{"compound": "gaseous SiHBrI", "system": "name: bromoiodosilyl radical", "method": "CCSD(T)//ωB97X-D3(BJ)", "adiabatic ionisation energy [eV]": 7.47}
{"compound": "gaseous Mo(MeCp)(CO)2", "system": "name: dicarbonyl(methylcyclopentadienyl)molybdenum", "method": "r2SCAN-D4//ωB97X-D3(BJ)", "vertical IE [eV]": 7.09}
{"compound": "polar Pca2₁ Hf₀.₅Zr₀.₅O₂ containing Mg on 3.12% of cation sites together with compensating O-site vacancies on 1.56% of O sites", "system": "zero stress, one Zr₁₆Hf₁₅MgO₆₃ SQS supercell, coherent switching, oxygen moving across the cation planes, Pbcm pathway", "method": "r2SCAN+rVV10", "volume per cation site (TS) [Å3]": 32.79, "calculated band gap (at the transition state) [eV]": 3.91}
{"compound": "CH₃CH₂CH₂CH(ads) → CH₃CH₂CH₂C(ads) + H(ads) on RhAl(110) with mixed Al/Rh termination", "method": "r2SCAN+rVV10//rev-vdW-DF2", "remark": "not checked against measurements", "surface reaction energy ΔE, each adsorbate in its own cell [eV]": -0.20}